Hf2ZrAgN (space group P2/m), As substituting for N, 1 in 6 / TM (remark: doubtful: it includes the strain energy of another functional's geometry) / substitution energy 5.52 eV
ScSiSe₃, Tl_{Si} center in a sheet, on 1 of 8 sublattice sites / SevenNet-l3i5+D3(BJ) (machine-learned potential) / substitution energy 1.37 eV
Pb2SeTe (space group Pmm2), P substituting for Se, 1 in 8 / r2SCAN-L (remark: doubtful: it includes the strain energy of another functional's geometry) / substitution energy 2.12 eV
Ta4Mo5 (space group I4/mmm), Nb substituting for Ta, 1 in 12 / r2SCAN+SOC (remark: doubtful: it includes the strain energy of another functional's geometry) / substitution energy 0.08 eV
Mg₂ZrPt₉ (space group P4/mmm), Pd_{Pt} center (site 1 of 4), on 1 of 18 sublattice sites / DFT-HSE06 / substitution energy 0.24 eV
ilmenite-type MgGeO3 (space group R-3), Te substituting for Mg, 1 in 8 / BLYP+D3(BJ)-ATM / substitution energy 9.32 eV
Ca3WN3 (space group P63/m), P substituting for N, 1 in 12 / DFT-r2SCAN / substitution energy 1.11 eV
Ba₄O₃ (space group P-43m), Cs_{Ba} center, on 1 of 16 sublattice sites / r2SCAN+D4 / substitution energy 1.22 eV
delta-MoN (space group P6₃mc), Al_{Mo} center (site 1 of 2), on 1 of 16 sublattice sites / PET-OMAD-S (machine-learned potential) / substitution energy 0.13 eV
2H-ScCuO₂ (space group P6₃/mmc), Ca_{Sc} center, on 1 of 8 sublattice sites / DFT-PBEsol / substitution energy 2.89 eV
γ-CuTi-type TiAg, In_{Ag} center, on 1 of 16 sublattice sites / DFT-r2SCAN / substitution energy -0.22 eV
Ga₇NAs₆ (space group I-4m2), In_{Ga} center (site 2 of 4), on 1 of 14 sublattice sites / DFT-HSE06 (remark: doubtful: it includes the strain energy of another functional's geometry) / substitution energy 0.52 eV
ordered Cd₀.₇₅Zn₀.₂₅S₀.₇₅Se₀.₂₅ (space group Amm2), In_{Cd} center (next to 2 S and 2 Se), on 1 of 12 sublattice sites / DFT-HSE06 / substitution energy 1.11 eV
Li₂AgTlCl₆ (space group R3), Al_{Tl} center, on 1 of 4 sublattice sites / r2SCAN+rVV10 / substitution energy -3.42 eV
Cu₇Al (space group Fm-3m), Zn_{Al} center, on 1 of 4 sublattice sites / DFT-PBEsol / substitution energy 0.50 eV
Y₉In₃N₂ (space group P-3m1), Pb_{In} center (site 2 of 2), on 1 of 6 sublattice sites / SCAN+rVV10 (remark: doubtful: it includes the strain energy of another functional's geometry) / substitution energy -0.04 eV
ordered Ba₀.₅Ca₀.₅S (space group P6₃/mmc), Na_{Ca} center, on 1 of 8 sublattice sites / MACE-MPA-0 (machine-learned potential) / substitution energy 2.38 eV
La₈Sn₅P (space group I-4), Pb_{Sn} center (site 1 of 2), on 1 of 10 sublattice sites / mBEEF (remark: doubtful: it includes the strain energy of another functional's geometry) / substitution energy 0.11 eV
ZnInGa₃ (space group P1), Cd_{Zn} center, on 1 of 5 sublattice sites / r2SCAN+SOC (remark: doubtful: it includes the strain energy of another functional's geometry) / substitution energy 0.18 eV
Mg2In9Sn (space group P4/mmm), Al substituting for Mg, 1 in 4 / DFT-PBEsol / substitution energy 0.70 eV
Cu2C3S3 (space group P-1), Ga substituting for C (site 1 of 3), 1 in 12 / r2SCAN+SOC (remark: doubtful: it includes the strain energy of another functional's geometry) / substitution energy 1.28 eV
KNbO₃ (space group P4mm), Ge_{Nb} center, on 1 of 8 sublattice sites / DFT-HSE06 (remark: doubtful: it includes the strain energy of another functional's geometry) / substitution energy 7.64 eV
hexagonal Ta₂N (space group P-31m), O_{N} center (site 2 of 2), on 1 of 9 sublattice sites / DFT-HSE06 (remark: doubtful: it includes the strain energy of another functional's geometry) / substitution energy -0.10 eV
Hf₆PtSn (space group Pm-3), Cu_{Pt} center, on 1 of 4 sublattice sites / r2SCAN+SOC (remark: doubtful: it includes the strain energy of another functional's geometry) / substitution energy 2.56 eV